Computed values

Calculations on boron nitride (BN) (P6̄m2) (-3% equibiaxial strain in (0001)) with rev-vdW-DF2 yield an E_strained − E_unstrained of 59.02 meV atom⁻¹ and a mean in-plane stress σ_∥ (positive = tensile) of -37.95 GPa.
With PET-OMAD-S (machine-learned potential), we obtain for Na₆Sn₂S₇ (sodium tin sulfide) (C2/c) (-0.75% equibiaxial strain in (100)) an E_strained − E_unstrained of 0.308 meV atom⁻¹ and a mean in-plane stress σ_∥ (positive = tensile) of -0.280 GPa.
With DFT-PBEsol, we obtain for Mn3Co3GaGe (P4mm) (+2% uniaxial strain along [001], other dimensions held) (remark: doubtful) an E_strained − E_unstrained of 2.523 meV atom⁻¹.
With PET-MAD-S 1.6 (machine-learned potential), we obtain for α-quartz silica ([112̄0] axis strained uniaxially by +2%) an E_strained − E_unstrained of 1.263 meV atom⁻¹ and a uniaxial stress (+ tensile, − compressive) of 1.617 GPa.
With DFT-r2SCAN, we obtain for monoclinic barium bismuthate (C2/m) (+2.4% equibiaxial strain in (010)) an E_strained − E_unstrained of 11.95 meV atom⁻¹ and a mean in-plane stress σ_∥ (positive = tensile) of 4.840 GPa.
Calculations on IrNiCu₄Ga₄ intermetallic (P4mm) ([001] axis strained uniaxially by -2.25%) with SevenNet-l3i5 (machine-learned potential) yield an E_strained − E_unstrained of 1.818 meV atom⁻¹ and a uniaxial stress (+ tensile, − compressive) of -2.087 GPa.
With DFT-PBEsol, we obtain for MgCo6Ge6 (P6/mmm) (+3% biaxial strain in the (0001) plane, other dimensions held) (remark: doubtful) an E_strained − E_unstrained of 26.34 meV atom⁻¹.
Calculations on Zn₂SSe (P4̄m2) (+0.75% equibiaxial strain in (001)) with rVV10 yield an E_strained − E_unstrained of 0.559 meV atom⁻¹ and a mean in-plane stress σ_∥ (positive = tensile) of 0.560 GPa.
Calculations on Ca₂VN₃ (calcium vanadium nitride) (C2/c) (+0.75% equibiaxial strain in (001)) with DFT-PBEsol yield an E_strained − E_unstrained of 0.896 meV atom⁻¹ and a mean in-plane stress σ_∥ (positive = tensile) of 1.400 GPa.
Calculations on Y₃Sc₂InN₆ (yttrium scandium indium nitride) (P3m1) (biaxially strained by +1% in the (0001) plane, cell otherwise fixed) with PET-MAD-S 1.6 (machine-learned potential) yield an E_strained − E_unstrained of 3.358 meV atom⁻¹ and a mean in-plane stress σ_∥ (positive = tensile) of 3.999 GPa.
With DFT-r2SCAN, we obtain for quartz-type beryllium fluoride (P3₁21) (+2.25% shear, axes [112̄0] and [0001]) an E_strained − E_unstrained of 0.458 meV atom⁻¹ and a stress in shear of 0.785 GPa.
With PET-OMat-S (machine-learned potential), we obtain for Pb₂SbBr (P3m1) (-0.75% equibiaxial strain in (0001)) an E_strained − E_unstrained of 0.609 meV atom⁻¹ and a mean in-plane stress σ_∥ (positive = tensile) of -0.320 GPa.
Calculations on HfZr₂TiO₈ (hafnium zirconium titanium oxide) (P4̄2m) (biaxially strained by +1.5% in the (001) plane, cell otherwise fixed) with DFT-PBE yield an E_strained − E_unstrained of 6.798 meV atom⁻¹ and a mean in-plane stress σ_∥ (positive = tensile) of 6.735 GPa.
Calculations on Co₂NiCu intermetallic (Pmm2) (-1.2% equibiaxial strain in (001)) with MACE-MPA-0 (machine-learned potential) yield an E_strained − E_unstrained of 3.221 meV atom⁻¹ and a mean in-plane stress σ_∥ (positive = tensile) of -3.957 GPa.
Calculations on Sr₂ZrSnO₆ (strontium zirconium tin oxide) (I4/m) (+2.25% equibiaxial strain in (001)) with DFT-PBEsol yield an E_strained − E_unstrained of 11.23 meV atom⁻¹ and a mean in-plane stress σ_∥ (positive = tensile) of 5.990 GPa.
Calculations on Bi₅SbTe₆ (P3m1) (-0.75% equibiaxial strain in (0001)) with PBE+D3(BJ) yield an E_strained − E_unstrained of 0.838 meV atom⁻¹ and a mean in-plane stress σ_∥ (positive = tensile) of -0.519 GPa.
Calculations on Si₂GeN₄ (P2₁/m) (-1.2% equibiaxial strain in (100)) with PET-OMat-S (machine-learned potential) yield an E_strained − E_unstrained of 4.320 meV atom⁻¹ and a mean in-plane stress σ_∥ (positive = tensile) of -5.248 GPa.
Calculations on carbon (C) (Fmmm) (+4.5% shear, axes [010] and [001]) with rVV10 yield an E_strained − E_unstrained of -0.128 meV atom⁻¹ and a stress in shear of -0.098 GPa.
With rigid-ion Morse (force field), we obtain for Mg₂TiGeO₆ (R3) (biaxially strained by +1% in the (0001) plane, cell otherwise fixed) an E_strained − E_unstrained of 3.006 meV atom⁻¹ and a mean in-plane stress σ_∥ (positive = tensile) of 4.623 GPa.
Calculations on CsLuC₂O₆ (C2/c) ([100] axis strained uniaxially by -1%) with PET-OMat-S (machine-learned potential) yield an E_strained − E_unstrained of 0.170 meV atom⁻¹ and a uniaxial stress (+ tensile, − compressive) of -0.343 GPa.
With MACE-MPA-0 (machine-learned potential), we obtain for PdCrO₂ delafossite (+1.2% shear, axes [0001] and [11̄00]) (remark: not the ground state) an E_strained − E_unstrained of 0.173 meV atom⁻¹ and a stress in shear of 0.387 GPa.
Calculations on SnGeO₄ (Cmmm) (-1% equibiaxial strain in (001)) with DFT-PBE yield an E_strained − E_unstrained of 2.344 meV atom⁻¹ and a mean in-plane stress σ_∥ (positive = tensile) of -3.080 GPa.
Calculations on γ-indium monoselenide (R3m) ([112̄0] axis strained uniaxially by +1.6%) with PET-OMat-S+D3(BJ) (machine-learned potential) yield an E_strained − E_unstrained of 1.201 meV atom⁻¹ and a uniaxial stress (+ tensile, − compressive) of 0.817 GPa.
With DFT-PBE, we obtain for mercury (Hg) (P6/mmm) ([0001] axis strained uniaxially by -0.8%) an E_strained − E_unstrained of 0.179 meV atom⁻¹ and a uniaxial stress (+ tensile, − compressive) of -0.171 GPa.